{"compound": "fluorinated monoclinic ZrO2(-111) with a surface F density of 18.0 × 10¹⁴ cm⁻²", "system": "surface Zr atom (bonded to 5 F and 3 O; 1.8 Å below the surface's top heavy atom; one of 3 alike)", "method": "r²SCAN ΔSCF on r²SCAN+rVV10 geometries", "remark": "its lab check passed, but had no case like this; the surface is metastable, as it has a lower form; its calibration, in a metal, may not carry over; less sure for a transition metal in a compound", "Zr 3d5/2 core-electron binding energy (CEBE) relative to vacuum after calibration to a single measured line [eV]": 189.86}